DFT results

formula & theory & shortest bond from adsorbate Ta to surface N [Å] & shortest bond from adsorbate Ta to surface Ta [Å] & shortest bond from adsorbate C to surface Ta [Å] & shortest bond from adsorbate H to surface Ta [Å] & longest Ta-C bond length within the adsorbate [Å] & C-H bond length within the adsorbate [Å] \\
\hline
Ta(CH3)3_ad on N-term. ε-TaN(10-11) & rev-vdW-DF2 & 2.17 & 2.73 & 2.37 & 2.15 & 2.30 & 1.15 \\